DFT results

## monoclinic NaBiP4O12 (P21/c, monoclinic)
r2SCAN results
volume: 13.0 Å^3/atom

## tetragonal La-Rh-Au-Ga compound La2Rh3AuGa4 (P-4m2, tetragonal)
r2SCAN results
remark: elastically unstable
density: 9.15 g/cm³

## Na3Ag5Cl8 (R-3m)
r2SCAN results
energy separation between the two highest valence bands: 0.00 eV

## orthorhombic plutonium aluminum silicide (PuAl2Si2) (Imma, orthorhombic)
r2SCAN results
bulk resistivity times mean free path along the axis where the product is largest: 184 ×10⁻¹⁶ Ω m²